{"compound": "HgCu2Zr", "space_group": "#225", "method": "MS2", "computed energy band gap [eV]": 0.00}